First-principles data

## GaP, copper-on-gallium substitution, charge -1, spin 1/2, about C1 symmetry, nucleus: P with 1 Cu at 2.29 Å and 3 Ga at 2.32 to 2.35 Å, 2.29 Å from the atom with the most spin
r2SCAN on HSE06 geometries results
remark: the isotropic part lacks core polarization
isotropic ³¹P hyperfine coupling constant: 46.4 MHz
b(³¹P) (A∥ = a + 2b): 19.4 MHz

## sinoite (N₂OSi₂), complex of a phosphorus-on-silicon substitution and a phosphorus-on-silicon substitution, charge +1, spin 1/2, about C1 symmetry, nucleus: P with 3 N at 1.66 to 1.67 Å, part of the defect and with the most spin
PBEsol on HSE06 geometries results
remark: this charge is never the stable one; the isotropic part lacks core polarization; in a test radical the isotropic part was over 25% off the all-electron value
isotropic ³¹P hyperfine coupling constant: 3310 MHz
b(³¹P) (A∥ = a + 2b): 153 MHz

## InP, complex of a vacancy on the indium sublattice and hydrogen at an interstitial site, charge -1, spin 1/2, about Cs symmetry, nucleus: P with 3 In at 2.51 to 2.53 Å, 4.04 Å from the atom with the most spin, mean of 2 alike
r2SCAN on HSE06 geometries results
remark: the isotropic part lacks core polarization
isotropic ³¹P hyperfine coupling constant: 68.1 MHz
b(³¹P) (A∥ = a + 2b): 8.55 MHz

## GaN, complex of a cadmium-on-gallium substitution and a phosphorus-on-nitrogen substitution, charge 0, spin 1/2, about Cs symmetry, nucleus: P with 3 Ga at 2.22 to 2.23 Å and 1 Cd at 2.42 Å, part of the defect and with the most spin
r2SCAN on HSE06 geometries results
remark: the isotropic part lacks core polarization
isotropic ³¹P hyperfine coupling constant: 165 MHz
b(³¹P) (A∥ = a + 2b): 179 MHz